wurtzite AlN (P63mc), Ga on Al's site next to a vacancy of N, charge -2, spin 1/2, about Cs symmetry, nucleus: N with 4 Al at 1.88 to 2.01 Å, 2.01 Å from the atom with the most spin, mean of 2 alike / DD-PBE0 on HSE06 geometries / a_iso(¹⁴N) 17.4 MHz / ¹⁴N anisotropic hyperfine constant b (A∥ = a + 2b) 1.35 MHz / ¹⁴N nuclear quadrupole coupling constant 0.48 MHz / net spin within the atom's Voronoi cell 0.033 electrons